Ba₂LaWO₆ [No. 12] by r2SCAN+U -> nearest neighbours (W–O) 1.92 Å, nearest neighbours (La–O) 2.37 Å, nearest neighbours (Ba–O) 2.74 Å
RbNdTe4 [P4/nbm] by r2SCAN+rVV10 -> nearest neighbours (Te–Te) 2.80 Å, nearest neighbours (Nd–Te) 3.27 Å, nearest neighbours (Rb–Te) 3.75 Å
Zr₅Ge₄ [No. 92] by r2SCAN -> nearest neighbours (Zr–Ge) 2.66 Å, nearest neighbours (Ge–Ge) 2.71 Å
Ba₂YInS₅ [No. 36] by r2SCAN+rVV10 -> nearest neighbours (In–S) 2.40 Å, nearest neighbours (Y–S) 2.63 Å, nearest neighbours (Ba–S) 3.14 Å
AgTeO3 [P21/m] by r2SCAN -> nearest neighbours (Te–O) 1.84 Å, nearest neighbours (Ag–O) 2.24 Å
In₂Te₃ (indium sesquitelluride) [No. 44] by r2SCAN+rVV10 -> nearest neighbours (In–Te) 2.73 Å
BiGa₂Se₄ [No. 126] by r2SCAN+rVV10 -> nearest neighbours (Ga–Se) 2.42 Å, nearest neighbours (Bi–Se) 2.96 Å
TlGdS₂ [No. 166] by r2SCAN+rVV10 -> nearest neighbours (Gd–S) 2.77 Å, nearest neighbours (Tl–S) 3.22 Å